With r²SCAN, we obtain for BaLaAl2Ge2 [P-3m1] a states at the Fermi level per eV per atom of its element (Ba 5d) of 0.76, a states at the Fermi level per eV per atom of its element (La 5d) of 0.69, a states at the Fermi level per eV per atom of its element (La 4f) of 0.068, a states at the Fermi level per eV per atom of its element (Al 3p) of 0.20, a states at the Fermi level per eV per atom of its element (Ge 4s) of 0.015 and a states at the Fermi level per eV per atom of its element (Ge 4p) of 0.13. With r²SCAN, we obtain for orthorhombic Co3As [Cmcm] a mean Bader charge (Co) of 0.18 e and a mean Bader charge (As) of -0.53 e. Calculations on hexagonal Zr2V3Pt [P63/mmc] with r²SCAN yield a states at the Fermi level per eV per atom of its element (Zr 4d) of 0.55, a states at the Fermi level per eV per atom of its element (V 3d) of 0.85 and a states at the Fermi level per eV per atom of its element (Pt 5d) of 0.23. Calculations on Mg8RhBi2 [C2/m] with r²SCAN yield a unscreened plasma energy of free electrons of 3.74 eV, a least unscreened plasma energy over polarisations of 2.06 eV, a lowest plasmon of 11.82 eV, a sunlight absorbed by an opaque piece of 43 %, a daylight through a 10 nm film of 17 % and a width of hyperbolic range of 0.07 eV. With r2SCAN+rVV10, we obtain for tunisite (NaCa2Al4(CO3)4(OH)8Cl) a mean Bader charge (Cl) of -0.77 e. Calculations on orthorhombic HfZr2NiIr2Al3 [Amm2] with r²SCAN yield a bulk modulus of 170 GPa. Calculations on monoclinic CaPbBr4 [C2/m] with r2SCAN shifted to the HSE06 gap + spin-orbit coupling yield a refractive index at long wavelengths of 2.03, an electronic permittivity of 4.13, a refractive index at 589 nm of 2.13, a birefringence at long wavelengths of 0.098, a birefringence at 589 nm of 0.113 and a Abbe number of 14. Calculations on monoclinic C14H8CuN4S2 [C2/c] with r2SCAN+rVV10 yield a formation energy of 0.06 eV per atom. With r²SCAN, we obtain for tetragonal NaRhBi [P4/nmm] an interband ε2 (0.5 eV) of 21, an interband ε2 (0.75 eV) of 21, an interband ε2 (1 eV) of 19, an interband ε2 (1.25 eV) of 11, an interband ε2 (1.5 eV) of 8.8 and an interband ε2 (2 eV) of 14. Calculations on Ba2MgAg2 [C2/m] with r²SCAN yield an interband ε2 (3 eV) of 4.4 and an interband ε2 (5 eV) of 3.0. With r²SCAN, we obtain for monoclinic Ba8Ni6N7 [C2/c] a hole mass (normal to the ab plane) of 0.79 m_e, a hole mass (along a) of 8.6 m_e and a hole mass (along b) of 18 m_e. Calculations on ScZr2In [P4/mmm] with r²SCAN yield a plasma frequency of 2.90 eV, a rms Fermi velocity of 2.88 ×10⁵ m/s, a resistivity times mean free path of 18.5 ×10⁻¹⁶ Ω m², a lowest plasma frequency of 2.67 eV, a highest plasma frequency of 3.01 eV and a resistivity times mean free path along best axis of 16.9 ×10⁻¹⁶ Ω m².